First-principles data

Calculations on a rhombohedral Hf6AlN(11-20) slab (R-3, rhombohedral) (12.4 Å film) with PET-OMAD-S (machine-learned potential) yield a γ_surf of 1.98 J/m².